amorphous InGaZnO4 of low density (5.53 g/cm³), O atom (bonded to 2 In and 2 Zn; to 2 In and 1 Zn without the defect; 2.89 Å from the defect) at an O vacancy (charge 0; the missing O was bonded to 1 In and 2 Ga; nearest metals Ga at 1.5 Å, In at 1.7 Å, Ga at 2.5 Å, Zn at 3.3 Å and In at 3.4 Å) / LAK on r2SCAN geometries (remark: such values missed their lab check; a learned potential made the glass) / C_Q(¹⁷O) -2.62 MHz
non-crystalline In-Ga oxide of metal composition In:Ga = 1:1, O atom (bonded to 1 In and 2 Ga at 1.85 to 2.09 Å) (the higher in coupling of 2 such), undefected host, quenched structure no. 4 / HSE06 on r2SCAN geometries (remark: such values missed their lab check; a learned potential made the glass) / C_Q(¹⁷O) 5.38 MHz
amorphous In-Ga-Zn oxide (In:Ga:Zn = 2:1:1), O atom (bonded to 2 In and 1 Ga at 1.85 to 2.26 Å), defect-free, quenched sample 4 / HSE06 on r2SCAN geometries (remark: such values missed their lab check; a learned potential made the glass) / C_Q(¹⁷O) 5.53 MHz
amorphous In-Ga-Zn oxide (In:Ga:Zn = 3:1:2), O atom (bonded to 2 In and 1 Ga; 3.25 Å from the defect) at interstitial H (charge +1; as a hydroxyl; nearest metals Zn at 2.4 Å, In at 2.5 Å, Ga at 2.6 Å, Ga at 2.9 Å and In at 2.9 Å) / DFT-r2SCAN (remark: such values missed their lab check; a learned potential made the glass; includes a lasting rearrangement of the glass) / C_Q(¹⁷O) 4.86 MHz / EFG tensor asymmetry 0.45